Compound, Space group, System, Theory, Remark, Result, observed
Mg2CdZnS4, R3m, "neutral Mg vacancy (site 2 of 2), 32-atom cell, from the pure elements", DFT (r2SCAN), -, E_form 6.20 eV, -
pyrite-type PtSb2, -, "Pb replacing Sb, 12.5% Pb-doped", WC, -, density of states N(E) averaged over approximately EF ± 0.4 eV 0.371 states/eV per atom, -
C40 VSi2, P6422, "(0001) surface, 6.3 Å film", DFT-PBEsol, -, average nearest-neighbor distance ⟨dNN⟩ 2.473 angstrom; slab thickness d between the centres of the outermost atoms 4.327 angstrom; separation of the closest pair of atoms 2.425 angstrom, -
GeS, -, "neutral Ge-on-S antisite in a sheet, 32-atom simulation cell", DFT-PBE, -, computed largest energy gap near the Fermi level 0.719 eV; computed occupied-unoccupied gap 0.719 eV, -
ilmenite-type LiNbO3, R-3, "(0001) surface, 4.7 Å film", DFT-PBE, -, computed direct band gap 4.072 eV, "bulk LiNbO3 (R3c): smallest direct gap 4.0 eV (single crystal, 298 K, direct transition)"
(001)-oriented Nb2CN surface, "Pmmn, No. 59", film thickness 18.8 Å, DFT-PBE, -, work function φ 3.19 eV, -
ordered AlAs0.5Sb0.5, "P3m1, No. 156", "Zn replacing Al (site 1 of 6), 4.17% Zn-doped", DFT (r2SCAN), doubtful, computed largest energy gap near the Fermi level 0.838 eV, -
LaYB4C4, P4/m, -, PET-MAD-S 1.6 (machine-learned potential), -, mean atomic volume 11.0 A^3/atom, -